DFT results

According to HSE06-D3(BJ)//r2SCAN+rVV10, the reaction O-H* + POCl3 → O-POCl2* + HCl (first ligand exchange) on (101) surface of α-cristobalite SiO₂ with 4.9 Q³ silanols per nm² (1.63 nm² cell) (remark: not checked against measurements) has a binding energy of the reactant to the surface (negative if bound) of -0.74 eV, a reaction energy after byproduct desorption, relative to the separated reactants of -0.99 eV, an energy of reaction with all products still adsorbed, relative to the isolated reactants of -1.35 eV and a desorption energy of the gaseous byproduct of 0.36 eV.